crystal, case, theory, remark, result
an As dangling bond (backed by two Ga) with O in place of the As near the interface of Al2O3 on As-terminated GaAs(001), "0.7 Å into the GaAs from interface 1, the upper As-terminated (001) face of GaAs against Al2O3", HISS, one site in one model; a metastable level in HSE06; the carrier is trapped on other atoms nearby; the same calculation in HSE06 missed its lab check, "Et − Ev (+1/0), GaAs 0.10 eV"
HfO2/GaAs(110) interface with a nearby arsenic vacancy, "depth 7.1 Å into GaAs from interface 1 (top GaAs(110)/HfO2 interface), bonded to 4 Ga", HSE06, one site in one model; this method missed its lab check, "Et − Ev (+1/-1), GaAs 0.64 eV; thermodynamic transition level (+1/-1), energy below the conduction band edge of GaAs 0.61 eV; (+1/-1) charge transition level above the VBM of amorphous HfO2 4.04 eV; Ec − E(+1/-1), amorphous HfO2 1.52 eV"